Computed values

Fe5Co (P-3m1) | r²SCAN | volume: 11.5 Å³/atom
Cu1 F7 Fe1 Ra1 (C2, no. 5) | r²SCAN+U | nearest neighbours (Cu–F): 1.84 Å | nearest neighbours (Fe–F): 1.88 Å | nearest neighbours (Ra–F): 2.74 Å